Simulation summary

Cd4SnSiO8 (P2/m) | OFR2 | mean electron mass: 0.16 m_e
ZnGeO3 (R32), on the lattice of ZnSnO3 | HSE06 | calculated band gap: 2.6 eV
SnScAl2 (P4/mmm) | LDA | volume: 18 Å³/atom
TiO (P-6m2) | LDA | density of states within about 0.2 eV of the Fermi level: 0.038 states/eV per atom
RhZnScO4 (Imma), +1.5% isotropic strain within the (100) plane | GW (G0W0 from PBE) | calculated band gap: 1.7 eV
ordered Sn0.5Si0.5 (Amm2) | PBEsol | volume: 27 Å³/atom
ZnLiNaGeSe4 (Pc) | HSE06 | energy of formation: -0.9 eV/atom
NbRh5 (Cmmm), -1.2% biaxial strain in the (001) plane | r2SCAN | volume: 14 Å³/atom